{"formula": "Ge1 Se3 Tl2", "sg": "P-1", "xc": "HSE", "theoretical band gap [eV]": 1.8, "experiment": "band gap = 1.7 eV (triclinic)"}
{"formula": "RbSnS4", "sg": "P21/c", "xc": "an optimally tuned hybrid (PBE-based)", "tuned percentage of short-range HF exchange [%]": 26.3, "⟨r²⟩ − ⟨r⟩² of the Wannier function used for tuning [Å²]": 2.21}
{"formula": "TiO(SO4)", "sg": "C2/c", "case": "(001) surface", "xc": "r2SCAN+rVV10", "specific surface energy [J/m^2]": 0.8}
{"formula": "Cs3 Cu1 S2", "sg": "R-3c", "xc": "HSE", "theoretical E_g^dir [eV]": 3.04, "theoretical E_g (with SOC) [eV]": 3.03}
{"formula": "ordered In0.5Al0.5N", "sg": "Pmc2_1", "case": "substitutional Mg impurity at the Al site", "xc": "the study of a defect (r2SCAN, against HSE06's band edges, with one trapped carrier's self-interaction removed)", "energy of formation of the defect with the Fermi energy at the gap centre, in the growth limit that favours it [eV]": 0.97}
{"formula": "Bi1 La3 O6", "sg": "I2_13", "xc": "HSE", "theoretical E_g^dir [eV]": 3.88, "theoretical E_g (with SOC) [eV]": 3.57}
{"formula": "ordered In0.75Ga0.25Sb", "sg": "P-43m", "xc": "HSE", "average volume per atom [Å³/atom]": 33}
{"formula": "wurtzite InSb", "sg": "P63mc", "case": "Cd on In's site", "xc": "the study of a defect (r2SCAN+rVV10, against HSE06's band edges)", "energy of formation of the defect with the Fermi energy at the gap centre, in the growth limit that favours it [eV]": 0.26}
{"formula": "CsCl-type TmAu", "xc": "r²SCAN", "B_0 [GPa]": 104}
{"formula": "Cu3 Pd2", "sg": "R-3m", "xc": "r²SCAN", "mass density [g/cm^3]": 10.29, "energy relative to competing phases [meV/atom]": 57, "atomisation energy per atom [eV atom⁻¹]": 4.04, "total DOS at the Fermi energy [per eV per atom]": 0.43}
{"formula": "antifluorite rubidium oxide", "case": "(211)-oriented surface", "xc": "r²SCAN", "specific surface energy [J/m^2]": 0.3}
{"formula": "Al7 Cu2 Y3", "sg": "R-3m", "case": "(0001)-oriented surface", "xc": "r²SCAN", "work function φ [eV]": 3.1}
{"formula": "Nb1 S6 Ta2", "sg": "P-31m", "xc": "r2SCAN+D4", "heat of formation [eV atom⁻¹]": -1.2}
{"formula": "orthorhombic silicon disulfide", "case": "(110)-oriented surface", "xc": "the study of adsorption in HSE06 (starting from r2SCAN+rVV10's structures)", "HSE06 adsorption energy of CO [eV]": 0.01}
{"formula": "YbAu3", "sg": "Pmmn", "xc": "RPBE", "remark": "relaxed again to a b axis 7% longer than its try's", "adsorption energy of atomic oxygen at the GGA-RPBE level [eV]": 0.90}
{"formula": "calcium orthovanadate (Ca3V2O8)", "sg": "R-3m", "xc": "r²SCAN", "mass density [g/cm^3]": 3.22, "energy relative to competing phases [meV/atom]": 37, "atomisation energy per atom [eV atom⁻¹]": 5.99, "experiment": "Ca3V2O8 (II, trigonal, R3c): density = 3.172 g/cm³"}